First-principles data

compound; symmetry; case; theory; result
Sc2MnNi3; Cmmm; +1.6% uniaxial strain along [001], other dimensions held; r²SCAN; "DOS within ~0.2 eV of EF 0.693 states/eV per atom; spin polarisation of the electronic states near the Fermi level -26.38 %; maximum atom-resolved spin moment 3.783 μB"
C4NNb5; R-3m, no. 166; -; LDA; DOS within ~0.2 eV of EF 0.396 states/eV per atom
Al2In2P3Sb; R3m, no. 160; -; LDA; DOS within ~0.2 eV of EF 0.080 states/eV per atom
AgCu5P; P4/mmm, no. 123; strained +4.5% in shear between [110] and [001]; GGA-PBEsol; "DOS within ~0.2 eV of EF 0.342 states/eV per atom; energy difference ΔE with respect to the unstrained lattice 3.509 meV atom⁻¹; tangential stress 1.952 GPa"
CN3Nb3Ti; R3m, no. 160; (10-10) biaxial strain, ε = -1.5%; GGA-PBEsol; "DOS within ~0.2 eV of EF 0.387 states/eV per atom; energy difference ΔE with respect to the unstrained lattice 8.807 meV atom⁻¹; mean biaxial stress (tension positive) -9.020 GPa"
IrSc2; I4/mcm, no. 140; -; vdW-DF2; DOS within ~0.2 eV of EF 1.284 states/eV per atom
D022 niobium trialuminide; -; -; MVS; "DOS within ~0.2 eV of EF 0.161 states/eV per atom; avg. Fermi velocity vF 3.297 10⁵ m/s"
Nb3MoRu2; P4/mmm; +1% biaxial strain in the (001) plane; revTPSS; DOS within ~0.2 eV of EF 0.797 states/eV per atom